InGaWO6 in P-421m
functional: mBEEF
calculated minimum direct band gap: 1.911 eV

InN4ScY2 in Cmmm, neutral In vacancy, supercell size: 32 atoms, reference: pure elements
functional: PET-OMat-S+D3(BJ) (machine-learned potential)
formation energy E_f: 4.24 eV

HgSe2Zn in I-42d
functional: HSE06 hybrid DFT
volume per atom: 26.0 A^3/atom

Y4N2STe2 in C2/m
functional: PET-OMat-S+D3(BJ) (machine-learned potential)
volume per atom: 23.2 A^3/atom

BaO9Sr2Ti3 in P4/mmm, neutral Sr vacancy, periodic cell with 30 atoms
functional: GGA-PBEsol
remark: doubtful: the moment doesn't fit the electron count, so bands are partly filled on this k-mesh
net μ_spin per cell: 1.097 Bohr magnetons
maximum local spin moment: 0.097 Bohr magnetons

Au3In4Sb2 in Immm, (010) surface, 4.7 Å film
functional: mBEEF
vacuum work function: 4.67 eV

Ag3Au4Sn2 in C2/m
functional: MACE-MPA-0 (machine-learned potential)
lowest ω_opt(Γ) (< 0 if imaginary): 33.83 1/cm

CoPtNi2Al4 in P4mm, (110) surface, 10.2 Å film
functional: HSE06 hybrid DFT
net spin moment: 0.19 μB per atom

MnNi2S6 in C2/m, sheet, 1 monolayer
functional: HISS
maximum local spin moment: 3.452 Bohr magnetons

GeSiN2O in Cc
functional: MACE-MPA-0 (machine-learned potential)
volume per atom: 13.2 A^3/atom

Sc6FeSe2 in P-62m, (10-10) surface, 19.0 Å film
functional: r2SCAN meta-GGA
film thickness (nucleus to nucleus): 17.45 Å

Cd2MgSSe2(0 1 0) in Cmc2_1, 10.9 Å thick film
functional: GGA-PBEsol
calculated energy gap: 1.69 eV

CoGe in Pnma
functional: vdW-DF-cx
average DOS within approximately ±0.2 eV of the Fermi level: 0.797 states/eV per atom

NbSSe3W in Pmn2_1, sheet, N = 3 layers
functional: r2SCAN+D3(BJ)
average nearest-neighbour interatomic distance: 2.476 Å
geometric thickness (center to center of the outermost atoms): 16.10 Å
average spacing between neighboring layers: 6.364 Å

Ga5IrSc3 in P31m, neutral Ga vacancy (9-fold site), periodic cell with 27 atoms
functional: HSE06 hybrid DFT
average DOS within approximately ±0.4 eV of the Fermi level: 0.292 states/eV per atom

AlMo2(10-11) in P-3m1, 4.4 Å thick film
functional: PET-MAD-S 1.6 (machine-learned potential)
surface formation energy: 2.69 J m⁻²

LiSc2RuO6 in P21/c
functional: r2SCAN+D3(BJ)
remark: not the ground state
calculated largest spacing between adjacent energy levels near the Fermi level: 0.751 eV
calculated HOMO-LUMO gap: 0.751 eV

BiO3Y in Pna2_1
functional: HSE06+BSE
ground-state direct-exciton binding energy: 0.431 eV
lowest bright exciton energy: 3.982 eV
photon energy at which the absorption coefficient reaches 10 μm⁻¹: 3.861 eV
reflectance at 589 nm: 18.24 %
index of refraction at 589 nm: 2.491

columbite O2Ti, substitutional In impurity at the Ti site, 1-in-16 replacement
functional: r2SCAN meta-GGA
lattice parameter along the a axis: 4.567 Å
lattice constant b: 5.548 Å
c-axis length: 4.931 Å
mean dopant-site bond length (CN = 6): 2.125 Å
change in average atomic volume: 1.885 %

Ir2La6NiPt in R3
functional: r2SCAN meta-GGA
average DOS within approximately ±0.4 eV of the Fermi level: 0.733 states/eV per atom

BGa2P3 in P3m1
functional: HSE06 hybrid DFT
volume per atom: 17.4 A^3/atom

NSSc2(11-20) in P6_3/mmc, 6.6 Å thick film
functional: r2SCAN+D3(BJ)
calculated energy gap: 0.00 eV

MgYNiCu in F-43m, (110) surface, 9.2 Å film
functional: DFT-LDA
remark: doubtful: the k-mesh, or the interpolation on it, may be too coarse
average DOS within approximately ±0.2 eV of the Fermi level: 0.697 states/eV per atom

Ge3SSe3Sn3Te2 in Cm
functional: PET-OMat-S (machine-learned potential)
bulk modulus: 31 GPa